{"compound": "layer of atomic O on the TiN(100) surface", "system": "5.6 O atoms per nm²", "method": "r2SCAN+rVV10 on rescaled rev-vdW-DF2 geometries", "remark": "the same calculation in rev-vdW-DF2 missed its lab check on pure metals; metastable, as a structure with a displaced host atom lies lower", "layer adsorption energy per O atom, referenced to H2O(g) minus H2(g), exothermic negative [eV]": -0.24}
{"compound": "layer of atomic O on the Si-terminated C49-TiSi2(021) surface", "system": "axes a < c < b, 4.9 O atoms/nm²", "method": "r2SCAN+rVV10 on rescaled rev-vdW-DF2 geometries", "remark": "the same calculation in rev-vdW-DF2 missed its lab check on pure metals; the real surface would probably be partly covered by its own adatoms", "layer adsorption energy per O atom, referenced to H2O(g) minus H2(g), exothermic negative [eV]": -1.36}